Computed values

[r2SCAN+rVV10 shifted to the HSE06 gap] MgSbS2I [C2/m, #12]: refractive index in the long-wavelength limit = 2.72, ε∞ = 7.42, optical constant n at 589 nm = 3.09, optical anisotropy Δn in the long-wavelength limit = 0.270, double refraction for 589 nm light = 0.563, threshold energy for direct absorption of 1 per micrometer = 2.05 eV
[r2SCAN] RuIr [Pmma, #51]: n(Ru 4d) per atom summed over filled states = 7.2, occupied Ru 4d band center relative to the Fermi level = -3.53 eV, n(Ir 5d) per atom summed over filled states = 7.8, occupied Ir 5d band center relative to the Fermi level = -4.16 eV
[r2SCAN+rVV10] Rb2ZnCrS4 [Fddd, #70]: ΔEf = -1.10 eV atom⁻¹
[r2SCAN] Hf3NbIn2 [Cmmm, #65]: average Bader charge of Hf = 0.86 e, average Bader charge of Nb = -0.39 e, average Bader charge of In = -1.09 e
[r2SCAN] PdPb2 [I4/mcm]: interband contribution to ε2 at 0.5 eV = 87, interband contribution to ε2 at 0.75 eV = 56, interband contribution to ε2 at 1 eV = 48, interband contribution to ε2 at 1.25 eV = 47, interband contribution to ε2 at 1.5 eV = 35, interband contribution to ε2 at 2 eV = 21
[r2SCAN+U+rVV10 shifted to the HSE06 gap] Tl2VCl5F [I4mm]: no(589 nm) = 2.21, refractive index n in the crystallographic c direction at λ = 589 nm = 2.31
[r2SCAN+rVV10] Cs4TlBr6 [R-3, #148]: calculated electronic band gap = 0.79 eV
[r2SCAN+U] Li3Cr2VO6 [C2/m, #12]: V/N = 8.8 A^3/atom
[r2SCAN+rVV10] Cs2YbIBrCl2 [I4mm, #107]: V/N = 38.1 A^3/atom
[r2SCAN] HfCoBC [P4/nmm, #129]: mean Bader atomic volume of hafnium = 11.2 Å3, mean Bader atomic volume of cobalt = 10.7 Å3, mean Bader atomic volume of boron = 6.3 Å3, mean Bader atomic volume of carbon = 13.0 Å3
[HSE06] Y9Al5S21 [R3, #146]: calculated electronic band gap = 3.36 eV
[r2SCAN] Zr2In3 [Fdd2, #43]: V/N = 22.3 A^3/atom
[r2SCAN] HgCdZnF6 [P-31c]: valence-band separation Ev1 − Ev2 = 0.00 eV
[r2SCAN] CaPdGe [Imm2, #44]: C11 = 153 GPa, C12 = 46.0 GPa, C13 = 84.1 GPa, C22 = 122 GPa, C23 = 46.5 GPa, C33 = 135 GPa
[r2SCAN] Ca3RhZn [Pmmn, #59]: C11 = 63.8 GPa, C12 = 33.5 GPa, C13 = 28.9 GPa, C22 = 43.4 GPa, C23 = 9.7 GPa, C33 = 60.5 GPa
[r2SCAN+rVV10] C12H14CoN4O6S2 [P21/c, #14]: Co magnetic moment = 2.57 Bohr magnetons
[r2SCAN+rVV10] C22H36N4O12 [P-1, #2]: electron DOS effective mass = 6.5 m_e, effective DOS Nc (T = 300 K) = 4.2e+20 cm⁻³, energy difference between the first and second conduction bands = 0.35 eV, effective mass (holes) = 7.6 m_e, density-of-states mass md* for holes = 8.7 m_e, NV (300 K) = 6.4e+20 cm⁻³
[r2SCAN+rVV10] BaMg2Se3 [Immm, #71]: hydrostatic pressure coefficient of the energy gap = -45.0 meV/GPa, calculated band gap volume deformation potential = 2.26 eV, calculated volume deformation potential of the minimum direct band gap = 2.17 eV, bulk modulus B = 50.2 GPa
[r2SCAN+U] Ca3Mn2O7 [Cmc21]: n(Mn 3d) per atom summed over filled states = 4.8, occupied Mn 3d band centre relative to the VBM = -3.80 eV, n(O 2p) per atom summed over filled states = 5.1, occupied O 2p band centre relative to the VBM = -2.06 eV
[r2SCAN] TlCu4Se3 [P4/mmm, #123]: perceptual lightness L* = 62, CIE 1976 a* coordinate = 6, CIELAB b* = -4, chroma C* = 7
[r2SCAN] BaNdInO4 [P21/c, #14]: electron DOS effective mass = 0.37 m_e, effective DOS Nc (T = 300 K) = 5.6e+18 cm⁻³, energy difference between the first and second conduction bands = 0.90 eV, effective mass (holes) = 1.9 m_e, density-of-states mass md* for holes = 3.1 m_e, NV (300 K) = 1.3e+20 cm⁻³
[r2SCAN] ScTiCr4 [I-4m2, #119] (remark: With all its spins parallel, the crystal lies 63 meV per spin above this order in r2SCAN, which is far less than in the model. So its spins don't follow the model, and none of these values can be relied on): TCW = -2790 K
[HSE06] Ag2PdF6 [P42/mnm, #136]: calculated smallest direct gap = 2.08 eV, calculated band-gap energy (incl. SOC) = 1.93 eV
[r2SCAN] AgZn4Al [F-43m, #216]: volume-specific absorption cross-section σ_abs/V of a small sphere in H₂O (400–700 nm) = 6.5 μm²/μm³, volume-specific absorption cross-section σ_abs/V of a small sphere in H₂O (700–1350 nm) = 1.9 μm²/μm³